Simulation summary

## Ta2BSb in P63/mmc
r2SCAN meta-GGA results
nearest-neighbour Ta–B distance: 2.29 Å
nearest-neighbour Ta–Sb distance: 2.86 Å

## BaScPd2 in P4/mmm
r2SCAN meta-GGA results
Ba 5d contribution to N(E_F) in states per eV per Ba atom: 0.53
Sc 3d contribution to N(E_F) in states per eV per Sc atom: 0.65
Pd 4d contribution to N(E_F) in states per eV per Pd atom: 0.098